Calculated properties

According to hybrid DFT (HSE06), BiO8RuSc2 (Cmmm) has a theoretical least direct gap of 1.56 eV.

According to r2SCAN+rVV10, C13H14O5 (P21) has an energy above hull of 224 meV/atom, a cohesive energy of 4.92 eV/atom and a density of 1.38 g/cm³.

At the DFT (r2SCAN) level, AlCo2Nb2 (P4/mbm) shows a magnetic moment of 0.00 μB/atom.

At the DFT (r2SCAN) level, Ag3Sc2Y3 (Immm) shows a bulk modulus of 66 GPa.